First-principles data

Crystal & Space group & Functional & Highest spin polarisation of the phonon-limited conductivity along any direction [%] & Absolute value of the average spin polarisation of the phonon-limited current [%] & e-ph-limited resistivity at room temperature, minimised over current direction [uOhm cm] \\
\hline
dimanganese arsenide & P4/nmm & PBEsol & 0.00 & 0.00 & 130.24 \\